rev-vdW-DF2//r²SCAN+rVV10 gives the ligand transfer F* + Hhfac → hfac* + HF, which hands hfac to the added Hf atom (originally bonded to 6 F) on HfF₄(100) + 1 HfF₄ unit (1.52 nm² surface cell) (remark: not checked against measurements) an energy of the deepest well located, relative to the separated reactants of -1.00 eV.